Computed values

1. VWN2 [Imm2], +2.4% uniaxial strain along [001]: DFT-PBE lattice parameter a 2.816 angstrom, unit-cell parameter b 5.500 angstrom, unit cell dimension c 4.997 angstrom, theoretical density 11.28 g/cm^3, mean NN distance 2.137 angstrom, smallest first-neighbour distance of vanadium 2.144 angstrom
2. Ga2AlP3 [C222, #21]: DFT-PBE lattice parameter a 5.506 angstrom, unit-cell parameter b 16.52 angstrom, unit cell dimension c 5.504 angstrom, theoretical density 3.442 g/cm^3, mean NN distance 2.381 angstrom
3. MgHo2Co2 [Cmmm, #65]: DFT-PBE lattice parameter a 3.849 angstrom, unit-cell parameter b 13.87 angstrom, unit cell dimension c 3.910 angstrom
4. Co6ZnGeC2 [P4/mmm], -1.6% biaxial strain in the (001) plane: DFT (LDA) lattice parameter a 3.590 angstrom, unit cell dimension c 7.410 angstrom, theoretical density 8.965 g/cm^3, mean NN distance 1.956 angstrom, smallest first-neighbour distance of carbon 1.802 angstrom, longest C–neighbour distance in the first coordination sphere 1.900 angstrom
5. AgBiGe2P4 [I-4, #82], biaxially strained by +1% in the (001) plane: DFT-PBE lattice parameter a 6.054 angstrom, unit cell dimension c 10.52 angstrom, theoretical density 5.050 g/cm^3, mean NN distance 2.444 angstrom, smallest first-neighbour distance of phosphorus 2.363 angstrom, longest P–neighbour distance in the first coordination sphere 2.815 angstrom
6. SnSiO4 [Cmmm]: DFT-PBE lattice parameter a 6.328 angstrom, unit-cell parameter b 6.506 angstrom, unit cell dimension c 2.979 angstrom, theoretical density 5.708 g/cm^3, mean NN distance 1.854 angstrom, smallest first-neighbour distance of tin 2.037 angstrom
7. Fe2BiAsO6 [Cmc21, #36]: PBE+U lattice parameter a 8.257 angstrom, unit-cell parameter b 12.39 angstrom, unit cell dimension c 5.448 angstrom
8. In3Ga2AlP6 [Cm, #8], biaxially strained by +1.5% in the (001) plane: DFT (LDA) lattice parameter a 20.99 angstrom, unit-cell parameter b 4.030 angstrom, unit cell dimension c 6.830 angstrom, theoretical density 4.271 g/cm^3, mean NN distance 2.398 angstrom, smallest first-neighbour distance of aluminum 2.369 angstrom
9. In2Ga3PSb4 [R3m], -2% biaxial strain in the (10-10) plane: DFT-PBE lattice parameter a 4.451 angstrom, unit cell dimension c 53.27 angstrom, theoretical density 5.311 g/cm^3, mean NN distance 2.617 angstrom, smallest first-neighbour distance of phosphorus 2.367 angstrom, longest P–neighbour distance in the first coordination sphere 2.662 angstrom
10. ordered Zr0.2Ti0.8N [C2/m, #12], uniaxial strain ε = -3% along [010]: DFT-PBEsol lattice parameter a 10.15 angstrom, unit-cell parameter b 2.934 angstrom, unit cell dimension c 7.495 angstrom, theoretical density 6.048 g/cm^3, mean NN distance 2.077 angstrom, smallest first-neighbour distance of titanium 2.056 angstrom
11. Ga2AlN3 [P3m1], +0.5% biaxial strain in the (0001) plane: DFT-PBE lattice parameter a 3.205 angstrom, unit cell dimension c 15.48 angstrom, theoretical density 5.027 g/cm^3, mean NN distance 1.941 angstrom, smallest first-neighbour distance of gallium 1.959 angstrom, longest Ga–neighbour distance in the first coordination sphere 1.987 angstrom
12. ordered MoS1.5Se0.5 [Pmn21, #31], biaxially strained by +3% in the (010) plane: PBE+D3(BJ) lattice parameter a 3.275 angstrom, unit-cell parameter b 12.16 angstrom, unit cell dimension c 5.665 angstrom, theoretical density 5.403 g/cm^3, mean NN distance 2.441 angstrom, smallest first-neighbour distance of molybdenum 2.412 angstrom